compound, system, method, remark, "Ge 3d5/2 binding energy (referenced to the vacuum level of the adsorbate-free surface, calibrated to one measured line) [eV]", Ge 3d5/2 binding energy shift relative to the substrate peak [eV]
"bare Ge(100), with buckled dimers (p(2×2))", "surface Ge atom (bonded to 3 Ge, and to C of the adsorbate; 0.6 Å below the adsorbate-free surface's top heavy atom) beside intact adsorbed pyrrole, coverage 0.78 per nm²", PBEsol ΔSCF on r²SCAN+rVV10 geometries, a 3p hole stands in for the 3d one, 34.08, 0.25